First-principles data

crystal, symmetry, case, method, remark, ²⁷Al isotropic hyperfine coupling constant [MHz], b(²⁷Al) = (A∥ − A_iso)/2 [MHz]
wurtzite AlN, P63mc, "C on N's site next to Sc on Al's site, charge 0, spin 1/2, about C3v symmetry, nucleus: Al with 3 N at 1.88 to 1.90 Å and 1 C at 1.95 Å, 1.95 Å from the atom with the most spin, mean of 3 alike", r²SCAN on HSE06 geometries, the isotropic part lacks core polarization, -28.5, 1.39